Calculated properties

When the initial uptake of MoCl5 after the inhibitor pivalic acid (100 Pa; a layer with a one-molecule gap in each cell wherever it stays) on bare TiN(100) versus amorphous SiO$_{2}$ with 4.1 OH per nm² (10 Pa precursor partial pressure) is calculated with transition-state theory on optB88-vdW//r2SCAN+rVV10 (no better than guessing on published processes) (remark: r2SCAN+rVV10 missed its lab check on sticking probabilities; first steps on ideal surfaces, not a film's selectivity; one patch of a glass that a learned potential made; the limits are for a further step that takes 1 s or no time; the slab has a lower form; this approach missed its lab check on selectivity; uptake on TiN(100) is rough), the lower bound on log₁₀(r_TiN(100)/r_SiO$_{2}$) at 250 °C is 1.9 and the upper end of the estimated range of log10 of the TiN(100)-to-SiO$_{2}$ uptake rate ratio at 250 °C is 3.2.